With DFT-PBEsol, we obtain for PtIrSi2 (space group Pmn21) an atomic volume of 14.5 Å³ per atom. With SevenNet-l3i5 (machine-learned potential), we obtain for HfSn₃O₈ (space group C2/m) ((001) biaxial strain, ε = +2.4%) an atomic volume of 12.9 Å³ per atom.